DFT results

PET-OMAD-S (machine-learned potential) gives a neutral copper antisite on the zirconium site (CuZr) in ordered Zr0.5Ti0.5CuSi2 in P4mm (32-atom simulation cell, with respect to the elemental phases) a ΔEf of 3.6 eV.
HSE06 predicts that AlCd2Ir21 in Immm (remark: doubtful: it includes the strain energy of another functional's geometry) has a ΔH_mix relative to Ir7Cd (Fm-3m) and Ir7Al (Fm-3m) of -10.97 meV per atom.
r2SCAN+rVV10 predicts that a neutral hafnium antisite on the tellurium site (HfTe) (next to 1 Hf and 2 Zr) in a sheet of ordered Hf0.5Zr0.5STe (36-atom host supercell) (remark: doubtful) has an E_vac − EF of 4.6 eV.
r2SCAN predicts that Ta4Ru2NiPdSn4 in I-4 has a CBM effective mass of 0.65 m0.
PBEsol predicts that an arsenic atom occupying a tin lattice site (AsSn) in Ba2BiO6Sn in Fm-3m (1 out of 4) has an electronic DOS in a window of about ±0.4 eV centered on the Fermi energy of 0.073 states/eV per atom.
r2SCAN predicts that the (110) MoV3 surface in Cmcm (14.6 Å slab) has a surface energy per unit area of 3.0 J/m^2.
PBEsol gives a neutral gallium vacancy (VGa) (site 6 of 6) in Al2Ga6N5P3 in Pm (32-atom simulation cell, with respect to the elemental phases) (remark: doubtful) a ΔEf of 2.9 eV.
r2SCAN gives a nickel atom occupying a silicon lattice site (NiSi) in tetragonal iron disilicide (1 out of 16) (remark: doubtful: the result may have an error that comes from the set-up or the analysis) an average distance from the dopant site to its 5 nearest neighbors of 2.454 Å.